DFT results

When a Cl atom (bonded to Mo, and to Al of the surface; one of 4 alike) of intact adsorbed MoCl5 on Al(111) (clean surface) (θ = 0.91 nm⁻²) is calculated with PBEsol ΔSCF on r²SCAN+rVV10 geometries (remark: its lab check passed, but had no case like this; may be in another magnetic state), the Cl 2p3/2 binding energy (referenced to the Fermi level, calibrated to one measured line) is 198.30 eV.

When a Cl atom (bonded to Ga of the surface) of reacted Cl2 (split into Cl (on As) and Cl (on Ga)) on bare, unpassivated (110) GaAs (θ = 0.74 nm⁻²) is calculated with HSE06 ΔSCF on r²SCAN+rVV10 geometries (remark: its lab check passed, but had no case like this; other products may be lower), the Cl 2p3/2 BE (vs. E_vac of the adsorbate-free surface, one-point calibration to experiment) is 202.84 eV.

We ran PBEsol ΔSCF on r²SCAN+rVV10 geometries on a Cl atom (bonded to Mo, and to Zr of the surface; one of 2 alike) of intact adsorbed MoOCl4 on (1̄11)-oriented monoclinic ZrO₂ after surface hydroxylation (4.5 × 10¹⁴ OH/cm² in bridging sites) (θ = 0.75 nm⁻²) (remark: its lab check passed, but had no case like this; a bond of the surface opens) and found that its Cl 2p3/2 BE (vs. E_vac of the adsorbate-free surface, one-point calibration to experiment) is 203.13 eV.

When a Cl atom (bonded to Si; one of 2 alike) of intact adsorbed SiMeCl3 on Ru(0001), with a quarter layer of O in hcp hollows (2×2) (coverage 0.99 per nm²) is calculated with RPBE ΔSCF on r²SCAN+rVV10 geometries (remark: its lab check passed, but had no case like this; at best metastable, as a reacted form is lower; the hole is probably overscreened in this small cell; a charge-transfer final state, so the main line may lie higher), the Cl 2p3/2 binding energy (referenced to the Fermi level, calibrated to one measured line) is 200.43 eV.

We ran HSE06 ΔSCF on r²SCAN+rVV10 geometries on a Cl atom (in AlCl2; bonded to Al, and to Hf of the surface; accepting an H bond from O) of reacted AlCl3 (split into AlCl2 (on Hf and O) and Cl (on Hf)) on hydroxylated monoclinic HfO2(001), with 7.6 bridging OH per nm² (coverage 0.95 per nm²) (remark: its lab check passed, but had no case like this; other products may be lower) and found that its Cl 2p3/2 BE (vs. E_vac of the adsorbate-free surface, one-point calibration to experiment) is 203.91 eV.

When a Cl atom (bonded to Si; one of 5 alike) of intact adsorbed Si2Cl6 on β-Si₃N₄(0001) (6.0 OH/nm², 6.0 NH/nm²) (θ = 0.67 nm⁻²) is calculated with HSE06 ΔSCF on r²SCAN+rVV10 geometries (remark: its lab check passed, but had no case like this; the surface is metastable, as it has a lower form; partly dissociated, with a bond stretched by over 18%; a bond of the surface opens), the Cl 2p3/2 BE (vs. E_vac of the adsorbate-free surface, one-point calibration to experiment) is 205.26 eV.

We ran PBEsol ΔSCF on r²SCAN+rVV10 geometries on a Cl atom (in Cl4W; bonded to W, and to Cu of the surface; one of 3 alike) of the adsorbed product of the step WCl5 → WCl4* + Cl* on Cu(111) (clean surface) (θ = 1.14 nm⁻²) (remark: its lab check passed, but had no case like this; may be in another magnetic state; the product may have lower forms) and found that its Cl 2p3/2 binding energy (referenced to the Fermi level, calibrated to one measured line) is 198.47 eV.

When a Cl atom (in Cl3Hf; bonded to Hf, and to In of the surface) of reacted HfCl4 (split into Cl3Hf (on In and O) and Cl (on In)) on hydroxylated (111)-oriented slab of bixbyite In₂O₃ with 3.4 bridged OH groups per nm² (θ = 0.56 nm⁻²) is calculated with r²SCAN ΔSCF on r²SCAN+rVV10 geometries (remark: its lab check passed, but had no case like this; other products may be lower), the Cl 2p3/2 BE (vs. E_vac of the adsorbate-free surface, one-point calibration to experiment) is 202.71 eV.

We ran PBEsol ΔSCF on r²SCAN+rVV10 geometries on a Cl atom (in Cl3W; bonded to W) of the adsorbed product of the step WCl4* → WCl3* + Cl* (earlier: WCl5 dissociates at its bond to Cl) on Rh(111) (clean surface) (θ = 1.01 nm⁻²) (remark: its lab check passed, but had no case like this; the product may have lower forms) and found that its Cl 2p3/2 binding energy (referenced to the Fermi level, calibrated to one measured line) is 198.11 eV.

When a Cl atom (bonded to 2 Ga of the surface) of reacted HfCl4 (split into Cl3Hf (on F and Ga) and Cl (on Ga)) on fluorinated β-phase Ga₂O₃(010) with terminal and bridging F densities of 2.9 and 8.7 per nm² (θ = 0.73 nm⁻²) is calculated with r²SCAN ΔSCF on r²SCAN+rVV10 geometries (remark: its lab check passed, but had no case like this; the surface is metastable, as it has a lower form; other products may be lower), the Cl 2p3/2 BE (vs. E_vac of the adsorbate-free surface, one-point calibration to experiment) is 205.97 eV.

When a Cl atom (in Cl3Mo; bonded to Mo) of reacted MoCl5 (split into Cl3Mo (on Si and Ti) and 2 × Cl (on Ti)) on pristine C54 TiSi₂(001) (θ = 0.64 nm⁻²) is calculated with RPBE ΔSCF on r²SCAN+rVV10 geometries (remark: its lab check passed, but had no case like this; the thin slab distorts; the surface is metastable, as it has a lower form; may be in another magnetic state; other products may be lower), the Cl 2p3/2 binding energy (referenced to the Fermi level, calibrated to one measured line) is 197.41 eV.

We ran r²SCAN ΔSCF on r²SCAN+rVV10 geometries on a Cl atom (in Cl3Ti; bonded to Ti; accepting an H bond from O; Cl-Ti 2.46 Å) of the adsorbed product of the step O-H* + TiCl4 → O-TiCl3* + HCl on hydroxyl-terminated MgO(111) with 13.1 bridging OH groups per square nanometer (θ = 1.09 nm⁻²) (remark: its lab check passed, but had no case like this; the product may have lower forms) and found that its Cl 2p3/2 BE (vs. E_vac of the adsorbate-free surface, one-point calibration to experiment) is 200.54 eV.